Q: What does r²SCAN give for As substituting for Si complexed with vanadium substituting for Si in 4H-CSi (space group P63mc) (on a hexagonal Si lattice site and a quasi-cubic Si lattice site, respectively, total spin moment 0 μB in the +2 charge state and 1 μB in the +1 charge state) (remark: the pair isn't bound at some charges; this method missed its lab check)?
A: The (2+/+) defect level above the top of the valence band is 0.49 eV and the (2+/+) defect level below the bottom of the conduction band is 2.12 eV.

Q: What does DD-RSH-CAM give for interstitial Au in ferroelectric LiTaO3 (space group R3c) (remark: a lower state may be missing; spin-orbit coupling matters here, and is left out; less sure for a partly filled d or f shell; the guest may have taken a host atom's site; this method missed its lab check)?
A: The (3+/+) defect level above the top of the valence band is 2.69 eV, the (3+/+) defect level below the bottom of the conduction band is 3.85 eV, the (+/0) defect level above the top of the valence band is 5.88 eV and the (+/0) defect level below the bottom of the conduction band is 0.66 eV.

Task: estimate the DD-RSH-CAM result for Si substituting for Al (Si_Al) in cubic ordered Ga0.875Al0.125As (space group F-43m) (chemically ordered alloy) (remark: spin-orbit coupling matters here, and is left out; a less sure level; may be too deep; this method missed its lab check).
Answer: (+/0) defect level above the top of the valence band 1.70 eV and (+/0) defect level below the bottom of the conduction band 0.01 eV

Task: estimate the r²SCAN+rVV10 with HSE06 band edges result for W substituting for Bi (W_Bi) in rhombohedral Bi2Te3 (remark: spin-orbit coupling matters here, and is left out; less sure for a partly filled d or f shell; a charge may not be stable; this method missed its lab check).
Answer: (3+/2+) defect level above the top of the valence band 0.11 eV, (3+/2+) defect level below the bottom of the conduction band 0.74 eV, (2+/+) defect level above the top of the valence band 0.13 eV, (2+/+) defect level below the bottom of the conduction band 0.72 eV, (+/0) defect level above the top of the valence band 0.27 eV and (+/0) defect level below the bottom of the conduction band 0.57 eV